Computed values

Calculations on Ti4Ge2CO (P-3m1) with DFT-r2SCAN yield a reflectance (λ = 450 nm) of 48 %, a reflectance (λ = 550 nm) of 54 %, a reflectance (λ = 633 nm) of 54 % and a reflectance (λ = 650 nm) of 55 %.
Calculations on Ba3BiAs (Cmmm) with r2SCAN+rVV10 yield a reflectance (λ = 450 nm) of 38 %, a reflectance (λ = 550 nm) of 33 %, a reflectance (λ = 633 nm) of 31 % and a reflectance (λ = 650 nm) of 31 %.
Calculations on Y6Ge2SiTe3 (C2/m) with r2SCAN+rVV10 yield a reflectance (λ = 450 nm) of 34 %, a reflectance (λ = 550 nm) of 35 %, a reflectance (λ = 633 nm) of 39 % and a reflectance (λ = 650 nm) of 39 %.
Calculations on NbWB3 (Cmcm) with DFT-r2SCAN yield a reflectance (λ = 450 nm) of 56 %, a reflectance (λ = 550 nm) of 66 %, a reflectance (λ = 633 nm) of 69 % and a reflectance (λ = 650 nm) of 70 %.
With DFT-r2SCAN, we obtain for HfCrCo4 (F-43m) a reflectance (λ = 450 nm) of 57 %, a reflectance (λ = 550 nm) of 60 %, a reflectance (λ = 633 nm) of 60 % and a reflectance (λ = 650 nm) of 60 %.
Calculations on V2CS2 (R-3m) with r2SCAN+rVV10 yield a reflectance (λ = 450 nm) of 40 %, a reflectance (λ = 550 nm) of 48 %, a reflectance (λ = 633 nm) of 47 % and a reflectance (λ = 650 nm) of 46 %.
With DFT-r2SCAN, we obtain for ScInGa2 (P4/mmm) a reflectance (λ = 450 nm) of 66 %, a reflectance (λ = 550 nm) of 72 %, a reflectance (λ = 633 nm) of 71 % and a reflectance (λ = 650 nm) of 70 %.
With DFT-r2SCAN, we obtain for YMgRhCu (F-43m) a reflectance (λ = 450 nm) of 46 %, a reflectance (λ = 550 nm) of 51 %, a reflectance (λ = 633 nm) of 59 % and a reflectance (λ = 650 nm) of 62 %.
Calculations on La4Ni2C5 (Pmm2) with DFT-r2SCAN yield a reflectance (λ = 450 nm) of 40 %, a reflectance (λ = 550 nm) of 41 %, a reflectance (λ = 633 nm) of 41 % and a reflectance (λ = 650 nm) of 42 %.
Calculations on Cu3Ga (Pm-3m) with DFT-r2SCAN yield a reflectance (λ = 450 nm) of 65 %, a reflectance (λ = 550 nm) of 67 %, a reflectance (λ = 633 nm) of 65 % and a reflectance (λ = 650 nm) of 66 %.
Calculations on YHf2Ir2 (I4/mmm) with DFT-r2SCAN yield a reflectance (λ = 450 nm) of 38 %, a reflectance (λ = 550 nm) of 45 %, a reflectance (λ = 633 nm) of 47 % and a reflectance (λ = 650 nm) of 48 %.
With DFT-r2SCAN, we obtain for BaIr3Zn2 (P6/mmm) a reflectance (λ = 450 nm) of 64 %, a reflectance (λ = 550 nm) of 65 %, a reflectance (λ = 633 nm) of 66 % and a reflectance (λ = 650 nm) of 67 %.
With r2SCAN+rVV10, we obtain for HfTe2 (R-3m) a reflectance (λ = 450 nm) of 21 %, a reflectance (λ = 550 nm) of 44 %, a reflectance (λ = 633 nm) of 54 % and a reflectance (λ = 650 nm) of 55 %.
Calculations on Mg14InBi (P-6m2) with DFT-r2SCAN yield a reflectance (λ = 450 nm) of 86 %, a reflectance (λ = 550 nm) of 86 %, a reflectance (λ = 633 nm) of 85 % and a reflectance (λ = 650 nm) of 85 %.
With DFT-r2SCAN, we obtain for YPd7Ga2 (I4/mmm) a reflectance (λ = 450 nm) of 53 %, a reflectance (λ = 550 nm) of 60 %, a reflectance (λ = 633 nm) of 59 % and a reflectance (λ = 650 nm) of 59 %.
Calculations on Au8Ga (I4/mmm) with DFT-r2SCAN yield a reflectance (λ = 450 nm) of 47 %, a reflectance (λ = 550 nm) of 63 %, a reflectance (λ = 633 nm) of 82 % and a reflectance (λ = 650 nm) of 83 %.
With DFT-r2SCAN, we obtain for Zr3Mn2Ag (P4/mmm) a reflectance (λ = 450 nm) of 46 %, a reflectance (λ = 550 nm) of 55 %, a reflectance (λ = 633 nm) of 60 % and a reflectance (λ = 650 nm) of 60 %.
With r2SCAN+rVV10, we obtain for La3PtSe2 (Immm) a reflectance (λ = 450 nm) of 24 %, a reflectance (λ = 550 nm) of 22 %, a reflectance (λ = 633 nm) of 22 % and a reflectance (λ = 650 nm) of 24 %.
Calculations on Ca2Rh2Sn (Immm) with DFT-r2SCAN yield a reflectance (λ = 450 nm) of 48 %, a reflectance (λ = 550 nm) of 50 %, a reflectance (λ = 633 nm) of 47 % and a reflectance (λ = 650 nm) of 47 %.
Calculations on HfTaCu2Ge4 (P4mm) with DFT-r2SCAN yield a reflectance (λ = 450 nm) of 52 %, a reflectance (λ = 550 nm) of 56 %, a reflectance (λ = 633 nm) of 59 % and a reflectance (λ = 650 nm) of 59 %.
Calculations on Ta2Pd9Ag (P4/mmm) with DFT-r2SCAN yield a reflectance (λ = 450 nm) of 60 %, a reflectance (λ = 550 nm) of 63 %, a reflectance (λ = 633 nm) of 63 % and a reflectance (λ = 650 nm) of 63 %.
With DFT-r2SCAN, we obtain for Hf6C (P-31m) a reflectance (λ = 450 nm) of 53 %, a reflectance (λ = 550 nm) of 53 %, a reflectance (λ = 633 nm) of 50 % and a reflectance (λ = 650 nm) of 50 %.
With DFT-r2SCAN, we obtain for MnNiPdPt (Pmmm) a reflectance (λ = 450 nm) of 61 %, a reflectance (λ = 550 nm) of 58 %, a reflectance (λ = 633 nm) of 54 % and a reflectance (λ = 650 nm) of 54 %.
Calculations on Co2Pt3Cu (P4/mmm) with DFT-r2SCAN yield a reflectance (λ = 450 nm) of 63 %, a reflectance (λ = 550 nm) of 66 %, a reflectance (λ = 633 nm) of 66 % and a reflectance (λ = 650 nm) of 67 %.
With r2SCAN+rVV10, we obtain for AuGeTe (Pmn21) a reflectance (λ = 450 nm) of 51 %, a reflectance (λ = 550 nm) of 52 %, a reflectance (λ = 633 nm) of 51 % and a reflectance (λ = 650 nm) of 51 %.
With DFT-r2SCAN, we obtain for Mg2CuAu4 (I4/mmm) a reflectance (λ = 450 nm) of 67 %, a reflectance (λ = 550 nm) of 72 %, a reflectance (λ = 633 nm) of 74 % and a reflectance (λ = 650 nm) of 75 %.
Calculations on Y2Pt6CuB (R-3m) with DFT-r2SCAN yield a reflectance (λ = 450 nm) of 52 %, a reflectance (λ = 550 nm) of 59 %, a reflectance (λ = 633 nm) of 55 % and a reflectance (λ = 650 nm) of 55 %.
With DFT-r2SCAN, we obtain for ScZrPdZn (P4mm) a reflectance (λ = 450 nm) of 43 %, a reflectance (λ = 550 nm) of 52 %, a reflectance (λ = 633 nm) of 58 % and a reflectance (λ = 650 nm) of 58 %.
With DFT-r2SCAN, we obtain for TmNiSi2 (Cmcm) a reflectance (λ = 450 nm) of 46 %, a reflectance (λ = 550 nm) of 50 %, a reflectance (λ = 633 nm) of 46 % and a reflectance (λ = 650 nm) of 45 %.
With DFT-r2SCAN, we obtain for LaRh2P (Cmcm) a reflectance (λ = 450 nm) of 48 %, a reflectance (λ = 550 nm) of 46 %, a reflectance (λ = 633 nm) of 51 % and a reflectance (λ = 650 nm) of 52 %.
Calculations on Hf2TaNi (P4/mmm) with DFT-r2SCAN yield a reflectance (λ = 450 nm) of 53 %, a reflectance (λ = 550 nm) of 64 %, a reflectance (λ = 633 nm) of 67 % and a reflectance (λ = 650 nm) of 67 %.
With DFT-r2SCAN, we obtain for Pd5GeBi (P4/mmm) a reflectance (λ = 450 nm) of 56 %, a reflectance (λ = 550 nm) of 58 %, a reflectance (λ = 633 nm) of 62 % and a reflectance (λ = 650 nm) of 62 %.